Calculated properties

Sr2AuScO4 (Imma); a fit to the RPA's screening (on r²SCAN's bands); inverse screening length μ: 1.34 Å⁻¹